Computed values

* free pair of neutral carbon and manganese atoms, lowest electronic state found, relative to the separate atoms: scalar-relativistic CCSD(T) (remark: not checked against measurements) interaction energy at a separation of 0.1 Å 10766.1 eV, interaction energy at a separation of 0.125 Å 7521.7 eV, interaction energy at a separation of 0.15 Å 5500.5 eV, interaction energy at a separation of 0.2 Å 3171.6 eV, interaction energy at a separation of 0.25 Å 1958.2 eV, interaction energy at a separation of 0.3 Å 1282.2 eV
* an isolated pair of neutral H and Ga atoms, lowest electronic state found, relative to the separate atoms: scalar-relativistic MP2 (remark: not checked against measurements) interaction energy at a separation of 1.2 Å -0.774 eV, interaction energy at a separation of 1.3 Å -1.776 eV